At the DFT (PBEsol) level, Cd substituting for Au in SrAuSi in P-6m2 (1 in 8) shows an energy of substitution of 1.0 eV.
At the PET-OMat-S (machine-learned potential) level, an In-for-Al substitution (next to 10 Al and 3 Co) in hexagonal Co2Al5 in P6_3/mmc, hexagonal (1 in 20) shows an energy of substitution of 1.0 eV.
According to DFT (LDA), a Ti-for-Te substitution in rhombohedral TeO3 (tellurium trioxide) in R-3c, rhombohedral (1 in 8) (remark: doubtful: it includes the strain energy of another functional's geometry) has an energy of substitution of -2.2 eV.
At the DFT (PBEsol) level, Hf substituting for Nb (site 2 of 2) in Ta3Nb2Mo2P7 in P3m1 (1 in 6) shows an energy of substitution of -0.1 eV.
At the PET-OMat-S (machine-learned potential) level, a Bi-for-Ti substitution in cubic Ti3Sn in Pm-3m, cubic (1 in 24) shows an energy of substitution of 1.0 eV.
According to MS-B86bl, a Sc-for-Ti substitution in Ti2AlC MAX phase (1 in 16) (remark: doubtful: it includes the strain energy of another functional's geometry) has an energy of substitution of 0.8 eV.
According to r²SCAN+SOC, a Na-for-Y substitution (15-fold site) in Mn5Si3-type Y5Si3 (1 in 20) has an energy of substitution of 1.7 eV.
According to rev-vdW-DF2, a Ga-for-Zn substitution (site 1 of 2) in monoclinic zinc diarsenide (1 in 16) (remark: doubtful: it includes the strain energy of another functional's geometry) has an energy of substitution of 0.2 eV.